First-principles data

compound & system & functional & remark & axial ⁶³Cu hyperfine coupling b (A∥ = a + 2b) [MHz] \\
\hline
α-alumina & Zn–Cu complex (Zn_Al–Cuᵢ), charge +1, spin 1/2, about C1 symmetry, nucleus: Cu with 6 O at 1.95 to 2.09 Å, 1 Zn at 2.18 Å and 1 Al at 2.28 Å, part of the defect and with the most spin & DD-PBE0 on HSE06 geometries & transition-metal guests' couplings missed their lab check; the orbital term is left out, and may be large & -291 \\